{"formula": "ordered In0.5Ga1.5Sb", "sg": "P-3m1", "xc": "r2SCAN", "remark": "doubtful: the cell and its end members may not have kept one structure", "enthalpy of mixing ΔH_mix from the P63/mmc end members In2Sb and Ga2Sb [meV/atom]": -11.14}
{"formula": "InGaSb", "sg": "P6_3/mmc", "xc": "HSE06", "remark": "doubtful: the cell and its end members may not have kept one structure", "enthalpy of mixing ΔH_mix from the P63/mmc end members In2Sb and Ga2Sb [meV/atom]": 21.42}